Computed values

r2SCANh predicts that dicalcium nitride (R$\bar{3}$m) has a single-crystal elastic constant C33 of 58.5 GPa, a single-crystal elastic constant C44 of 3.3 GPa and a single-crystal elastic constant C66 of 39.5 GPa.